Calculated properties

Crystal & Symmetry & System & Method & Remark & Result & measured \\
\hline
δ-Pd2Al3 & P-3m1 & Ge substituting for Al (11-fold site), 1 in 27 & HSE06 & - & substitution energy E_sub 0.85 eV & - \\
CaPdAu & C2/m & neutral V_Pd, supercell size: 36 atoms, reference: pure elements & HSE06 & doubtful: it includes the strain energy of another functional's geometry & defect formation enthalpy ΔHf 1.88 eV & - \\
Hf3Zr3AuSb2 & P-62m & - & EV93 & - & DOS within ~0.2 eV of EF 0.584 states/eV per atom & - \\
MoReS4 & Pc & 2D form, 1L & TM & doubtful: it includes the strain energy of another functional's geometry & formation energy -0.65 eV/atom & - \\
CdO & R3m & Cu_Cd (site 2 of 3), sublattice concentration 1/21 & HSE06 & - & calculated widest gap in the density of states around EF 0.880 eV; calculated gap between the highest occupied and lowest unoccupied levels 0.880 eV; cell spin magnetic moment 1 μ_B; largest on-site spin moment 0.802 μ_B & undoped CdO (rock-salt, Fm-3m): band gap 0.8 eV (298 K, indirect) \\
MoTe2 & - & Al substituting for Mo in a sheet, 25% Al & LAK & doubtful: the cell isn't fully relaxed & workfunction 4.68 eV & - \\
Ga4Al3P7 & Imm2 & Si_Ga (site 1 of 2), sublattice concentration 1/8 & r2SCAN & - & substitution energy E_sub 1.63 eV & - \\
MnCo3(100) slab & I4/mmm & 8.6 Å slab & HSEsol & - & magnetic moment 2.38 μ_B/atom & - \\
Zr2Ti2CrN5 & I4mm & - & r2SCAN & not the ground state & formation energy -1.65 eV/atom & - \\
CoGe2 & I4/mcm & (101) surface, 3.8 Å film & LDA & - & workfunction 4.97 eV & - \\
MoRu3Si2(110) slab & P4/mmm & 8.1 Å slab & HSE06 & - & calculated bandgap 0.00 eV & - \\
CuZrF6 & C2/m & (001) surface, 12.4 Å film & r2SCAN+D3(BJ)-ATM & - & magnetic moment 0.12 μ_B/atom & - \\
BeAg2Cl4 & I-42m & - & PBEsol & - & compression modulus 20 GPa & - \\
BaCu2Si & R-3m & - & r2SCAN+rVV10 & - & DOS within ~0.4 eV of EF 0.407 states/eV per atom & - \\
In5AlP2As4 & Cm & - & PBEsol & doubtful: it relaxed to a cell whose proportions differ from the given one's by over 8% & calculated widest gap in the density of states around EF 0.221 eV; calculated gap between the highest occupied and lowest unoccupied levels 0.221 eV & - \\
Cs2MgFeC6N6 & Fm-3m & neutral N vacancy, 32-atom cell & PBEsol & - & cell spin magnetic moment 1 μ_B; largest on-site spin moment 0.436 μ_B & - \\
BiSb3Se4Te2 & Cm & 2D form, 1L & HLE17 & doubtful & electron affinity 5.75 eV & - \\
Nb2CSe2 & P-3m1 & 2D form, 1L & LDA & - & calculated bandgap 0.00 eV & - \\
BaSrTi2O6 & Imm2 & - & B3LYP & - & calculated bandgap 3.77 eV & Ba0.5Sr0.5TiO3 (alloy, Pm-3m): optical gap 3.2 eV (film, spin-coated at 8000 rpm on Si(100), annealed 850 C, reflectance Tauc plot) \\
MgHfZn(100) slab & P4/nmm & 6.4 Å slab & BEEF-vdW & - & surface energy γ 1.38 J/m2 & - \\
rhombohedral BaBiO3(10-10) slab & - & 5.3 Å slab & AM05 & doubtful: it includes the strain energy of another functional's geometry & surface energy γ 0.82 J/m2 & - \\
Co2NiCuAl4 & Pmm2 & Rh_Co (site 1 of 2), sublattice concentration 1/8 & SevenNet-l3i5 (machine-learned potential) & - & substitution energy E_sub -0.87 eV & - \\
ScTaS4 & P2/m & sheet, 1 layer & HSE06+D3 & - & calculated bandgap 0.81 eV & - \\
D1a WNi4 & - & Mo_W, doped with 16.7% molybdenum & PBEsol & - & DOS within ~0.4 eV of EF 1.019 states/eV per atom & - \\
ZrRh5Al4(110) slab & P4/mmm & 8.4 Å slab & vdW-DF3-opt1 & - & workfunction 4.65 eV & - \\
MoPt2Ge3 & Pmc21 & - & r2SCAN & - & volume 15.9 Å³ per atom & - \\
TlIO3 & R3m & neutral V_I, supercell size: 45 atoms & TASK & - & cell spin magnetic moment 0.997 μ_B; largest on-site spin moment 0.333 μ_B & - \\
BaFeSi3 & - & (100) film, about 8 Å thick (on the ordered crystal's own axes), with Ni for the outermost Fe & r2SCAN & - & DOS within ~0.2 eV of EF 0.602 states/eV per atom & - \\
Ni8In2P & P4/mmm & As_P, sublattice concentration 1/4 & SG4 & - & DOS within ~0.4 eV of EF 0.880 states/eV per atom & - \\
La3YZn3Ga & R3m & - & PET-OMat-S (machine-learned potential) & - & compression modulus 48 GPa & - \\
Sc3TaCo4 & P4/mmm & Pt_Co (8-fold site), sublattice concentration 1/16 & PBEsol & - & a-axis length 3.074 Å; lattice constant c 12.47 Å; doped-site bond distance d_avg, averaged over the 8 nearest neighbours 2.724 Å; ΔV_atom/V_atom 1.220 % & - \\
Cs2CdGeS3O & P1 & - & MACE-MPA-0 (machine-learned potential) & - & volume 29.7 Å³ per atom & - \\